When bis(ethylcyclopentadienyl)ruthenium adsorbed on a full inhibitor layer of 1-octanethiol (bound by OctSH → C8H17S* + ½ H2; 5.6 per nm²), less one molecule per cell, on bare TiN(100) (1.78 nm² cell) is calculated with r²SCAN+rVV10 (remark: not checked against measurements; the reference layer relaxed to a lower form), the molecular ΔE_ads (negative for binding) is -0.57 eV.

We ran rev-vdW-DF2//r²SCAN+rVV10 on bis(acetylacetonato)dioxomolybdenum adsorbed on a full inhibitor layer of (dimethylamino)trimethylsilane (bound by SiMe3(NMe2) → SiC5H14N* + ½ H2; 2.0 per nm²) on pristine W(110) (1.48 nm² supercell) (remark: not checked against measurements; the inhibitors move aside, over an unknown barrier) and found that its molecular ΔE_ads (negative for binding) is -2.08 eV.

When MoO2Cl2 adsorbed on a full inhibitor layer of butanethiol (bound by BuSH + OH* → C4H9S* + H2O; 3.8 per nm²), less one molecule per cell, on monoclinic HfO2(-111) hydroxylated to 2.3 OH/nm² at terminal sites and 2.3 OH/nm² at bridging sites (1.31 nm² supercell) is calculated with r²SCAN+rVV10 (remark: not checked against measurements), the molecular ΔE_ads (negative for binding) is -2.00 eV.

When bis(ethylcyclopentadienyl)ruthenium adsorbed on a full inhibitor layer of butanethiol (bound by BuSH → C4H9S* + H*; 2.5 per nm²) on clean (100) surface of TiC (1.21 nm² supercell) is calculated with r²SCAN+rVV10 (remark: not checked against measurements), the molecular ΔE_ads (negative for binding) is -1.03 eV.

We ran r²SCAN+rVV10 on bis(cyclopentadienyl)ruthenium adsorbed on Mo native oxide, modeled as a-MoO3 with 4.1 OH/nm² (1.46 nm² supercell) (remark: not checked against measurements; a structure isn't fully relaxed; an electron probably moves on adsorption; one patch of a glass that a learned potential made; the adsorbed molecule is an ion) and found that its molecular ΔE_ads (negative for binding) is -1.11 eV.

When tetrakis(dimethylamido)hafnium adsorbed on a full inhibitor layer of benzenethiol (bound by PhSH → C6H5S* + ½ H2; 1.9 per nm²) on bare Ru(0001) (1.57 nm² cell) is calculated with rev-vdW-DF2//r²SCAN+rVV10 (remark: not checked against measurements), the molecular ΔE_ads (negative for binding) is -0.73 eV.

When bis(cyclopentadienyl)ruthenium adsorbed on α-cristobalite SiO2(101) surface with 4.9 Si-H groups per nm² (1.63 nm² supercell) is calculated with rev-vdW-DF2//r²SCAN+rVV10 (remark: not checked against measurements), the molecular ΔE_ads (negative for binding) is -0.42 eV.

When HfCl4 adsorbed on bare W2N(001) (tetragonal, β-Mo2N-type) (1.46 nm² supercell) is calculated with optB88-vdW//r²SCAN+rVV10 (remark: not checked against measurements; its electronic state is in doubt; the slab has a lower form), the molecular ΔE_ads (negative for binding) is -3.96 eV.

When HfCl4 adsorbed on a full inhibitor layer of acetylacetone (enol) (bound by Hacac + OH* → C5H7O2* + H2O; 2.8 per nm²), less one molecule per cell, on wurtzite CoO(0001) with 5.7 bridging OH per nm² (a model of native cobalt oxide) (1.40 nm² supercell) is calculated with rev-vdW-DF2//r²SCAN+rVV10 (remark: not checked against measurements; includes a rearrangement of the surface; this method nearly closes the oxide's gap), the molecular ΔE_ads (negative for binding) is -2.96 eV.

When (cyclopentadienyl)indium adsorbed on a full inhibitor layer of aniline (bound by aniline + OH* → C6H6N* + H2O; 4.5 per nm²) on amorphous Al2O3 film surface with an areal OH density of 7.2/nm² (1.11 nm² supercell) is calculated with ωB97M-V//r²SCAN+rVV10 (remark: not checked against measurements; one patch of a glass that a learned potential made; the slab has a lower form), the molecular ΔE_ads (negative for binding) is -0.41 eV.

We ran rev-vdW-DF2//r²SCAN+rVV10 on MoO2Cl2 adsorbed on a full inhibitor layer of benzoic acid (bound by PhCOOH → C7H5O2* + ½ H2; 2.0 per nm²) on pristine Mo(110) (1.54 nm² supercell) (remark: not checked against measurements) and found that its molecular ΔE_ads (negative for binding) is -1.96 eV.

We ran optB88-vdW//r²SCAN+rVV10 on bis(cyclopentadienyl)dimethylhafnium adsorbed on a full inhibitor layer of 3-hexyne (bound by hexyne → C6H9* + ½ H2; 2.7 per nm²) on bare Cu(111) (1.48 nm² cell) (remark: not checked against measurements) and found that its molecular ΔE_ads (negative for binding) is -0.74 eV.